First-principles data

[MACE-MPA-0 (machine-learned potential)] RhCu2Al3 (space group P4/mmm), (110) surface, 10.7 Å film: specific surface energy = 1.1 J/m2
[r2SCAN+SOC] Nb3Ru4Al (space group P4/mmm), (110) surface, 8.7 Å film (remark: doubtful: it includes the strain energy of another functional's geometry): specific surface energy = 2.2 J/m2
[PBEsol] Ca2Mg3Zn (space group P63/mmc), (10-10) surface, 15.9 Å film: specific surface energy = 0.7 J/m2
[MACE-MPA-0 (machine-learned potential)] Ir-Au-Zn compound IrAu2Zn5 (space group #139), (100) facet, 10.0 Å thick (remark: doubtful: the cells may differ in a second way, such as a distortion that only some of them made, so their differences needn't come from the stated change): specific surface energy = 1.0 J/m2
[PBEsol] Y-Sc-Cu compound YScCu (space group #107), (110) facet, 7.0 Å thick: specific surface energy = 1.1 J/m2
[LDA] Mg2C (space group Fm-3m), (111) surface, 15.7 Å film: specific surface energy = 0.9 J/m2
[rev-vdW-DF2] Ge5S2Se2Te (space group Cm), (010) surface, 5.9 Å film: specific surface energy = 0.5 J/m2
[r2SCAN+SOC] Y2Pt2In3 (space group C2/m), (001) surface, 13.6 Å film: specific surface energy = 1.1 J/m2
[r²SCAN] Sn3Se4 (tin selenide) (space group #12), (110) facet, 3.8 Å thick: specific surface energy = 0.3 J/m2
[PBEsol] LaNiAl4Ge2 (lanthanum nickel aluminum germanide) (space group #166), (10-10) facet, 4.7 Å thick: specific surface energy = 1.4 J/m2
[PBEsol] Ca-La-Ni compound CaLa2Ni2 (space group #65), (100) facet, 4.1 Å thick: specific surface energy = 0.9 J/m2
[MEAM (force field)] Fe-Co-Ni compound FeCo2Ni2 (space group #166), (10-11) facet, 6.4 Å thick: specific surface energy = 2.1 J/m2
[r2SCAN+rVV10] Ca-Mg-Pd compound CaMg4Pd2 (space group #136), (001) facet, 8.8 Å thick: specific surface energy = 1.1 J/m2
[EAM (force field)] Ta-Pt compound TaPt (space group #123), (101) facet, 9.2 Å thick: specific surface energy = 1.8 J/m2
[HSE06] Co-Cu compound CoCu (space group #166), (10-11) facet, 8.5 Å thick (remark: doubtful: it includes the strain energy of another functional's geometry): specific surface energy = 1.6 J/m2
[rev-vdW-DF2] Rh2B (rhodium boride) (space group #58), (001) facet, 9.4 Å thick (remark: doubtful: it includes the strain energy of another functional's geometry): specific surface energy = 2.9 J/m2
[HSE06] ZnBi2O4 (zinc bismuth oxide) (space group #12), (010) facet, 3.4 Å thick: specific surface energy = 0.3 J/m2
[LDA] YSeF (space group P4/nmm), (100) surface, 11.5 Å film (remark: doubtful: it includes the strain energy of another functional's geometry): specific surface energy = 1.2 J/m2
[rev-vdW-DF2] VWTaC3 (vanadium tungsten tantalum carbide) (space group #156), (11-20) facet, 6.1 Å thick (remark: doubtful: it includes the strain energy of another functional's geometry): specific surface energy = 3.2 J/m2
[r²SCAN] Au-Cu-Zn compound Au3Cu2Zn3 (space group #189), (10-10) facet, 6.0 Å thick: specific surface energy = 1.1 J/m2
[MEAM (force field)] Ti-Pt compound TiPt7 (space group #139), (100) facet, 5.8 Å thick: specific surface energy = 2.6 J/m2
[BEEF-vdW] Pd-Ni-Al compound Pd4NiAl5 (space group #123), (110) facet, 4.2 Å thick (remark: doubtful: it includes the strain energy of another functional's geometry): specific surface energy = 1.3 J/m2
[PBEsol] L12 Co3Ta(311) surface (space group #221), 5.4 Å thick: specific surface energy = 3.4 J/m2
[HSE06] La3AuAl3Si2 (lanthanum gold aluminum silicide) (space group #189), (10-10) facet, 6.2 Å thick (remark: doubtful: it includes the strain energy of another functional's geometry): specific surface energy = 1.0 J/m2